{"compound": "Sc3RuPt2", "space_group": "P4/mmm", "system": "neutral ruthenium antisite on the platinum site, 24-atom cell, from the pure elements", "method": "MS-B86bl", "remark": "doubtful: it includes the strain energy of another functional's geometry", "defect formation enthalpy ΔH_f [eV]": 1.24}
{"compound": "KCr4O8", "space_group": "I4/m", "system": "neutral Cr vacancy, 26-atom cell, from the pure elements", "method": "r2SCAN+rVV10", "remark": "doubtful: it includes the strain energy of another functional's geometry", "defect formation enthalpy ΔH_f [eV]": 7.78}
{"compound": "KB2TaO6", "space_group": "Pmn21", "system": "neutral vacant oxygen site (site 3 of 4), 40-atom cell, from the pure elements", "method": "r2SCAN+D3(BJ)-ATM", "defect formation enthalpy ΔH_f [eV]": 6.03}
{"compound": "Ti2AlN", "space_group": "R3m", "system": "neutral aluminum self-interstitial, 28-atom cell, from the pure elements", "method": "SevenNet-l3i5 (machine-learned potential)", "remark": "doubtful: the cell, or its vacuum, may be too small for this result", "defect formation enthalpy ΔH_f [eV]": 1.31}
{"compound": "Sc3ZnN", "space_group": "Imma", "system": "neutral vacant scandium site (13-fold site), 30-atom cell, from the pure elements", "method": "DFT-PBEsol", "defect formation enthalpy ΔH_f [eV]": 3.16}
{"compound": "Ga3Al3PAs5", "space_group": "Pm", "system": "neutral vacant gallium site (next to 3 As and 1 P), 24-atom cell, from the pure elements", "method": "DFT-PBEsol", "remark": "doubtful", "defect formation enthalpy ΔH_f [eV]": 3.50}
{"compound": "ordered In0.375Ga0.625Se0.75S0.25", "space_group": "P3m1", "system": "neutral vacant indium site (site 1 of 3), 48-atom cell, from the pure elements", "method": "HSE06+D3(BJ)", "remark": "doubtful: it includes the strain energy of another functional's geometry", "defect formation enthalpy ΔH_f [eV]": 2.78}
{"compound": "SrAg4In8", "space_group": "C2/m", "system": "neutral hydrogen at an interstitial site, 26-atom cell, from the pure elements", "method": "DFT (r2SCAN)", "defect formation enthalpy ΔH_f [eV]": 0.75}
{"compound": "Pd3AuBi2Sb6", "space_group": "R-3", "system": "neutral Au-on-Bi antisite, 48-atom cell, from the pure elements", "method": "DFT-PBEsol", "defect formation enthalpy ΔH_f [eV]": 0.80}
{"compound": "Co3NiP4", "space_group": "Pm", "system": "neutral vacant nickel site, 32-atom cell, from the pure elements", "method": "DFT (r2SCAN)", "defect formation enthalpy ΔH_f [eV]": 1.12}
{"compound": "VPdS2", "space_group": "P-6m2", "system": "neutral sulfur antisite on the palladium site, 36-atom cell, from the pure elements", "method": "hybrid DFT (HSE06)", "remark": "doubtful: it includes the strain energy of another functional's geometry", "defect formation enthalpy ΔH_f [eV]": 1.21}
{"compound": "ordered Ge0.4375Si0.5625", "space_group": "Cm", "system": "neutral vacant silicon site (site 1 of 9), 48-atom cell, Si-rich", "method": "hybrid DFT (HSE06)", "remark": "doubtful: it includes the strain energy of another functional's geometry", "defect formation enthalpy ΔH_f [eV]": 3.66}
{"compound": "Mn5FeGe3", "space_group": "P63/mcm", "system": "neutral vacant iron site, 36-atom cell, from the pure elements", "method": "optB86b-vdW", "remark": "doubtful: it includes the strain energy of another functional's geometry", "defect formation enthalpy ΔH_f [eV]": 0.80}
{"compound": "PdSbF6", "space_group": "Fm-3m", "system": "neutral palladium self-interstitial, 32-atom cell, from the pure elements", "method": "DFT-PBEsol", "defect formation enthalpy ΔH_f [eV]": 3.06}
{"compound": "MgY2Ag", "space_group": "Fm-3m", "system": "neutral silver self-interstitial, 32-atom cell, from the pure elements", "method": "hybrid DFT (HSE06)", "remark": "doubtful: it includes the strain energy of another functional's geometry", "defect formation enthalpy ΔH_f [eV]": 1.10}
{"compound": "Ta2FeIr2NiZn2", "space_group": "P-4m2", "system": "neutral zinc antisite on the tantalum site, 32-atom cell, from the pure elements", "method": "PET-OMat-S (machine-learned potential)", "defect formation enthalpy ΔH_f [eV]": 0.94}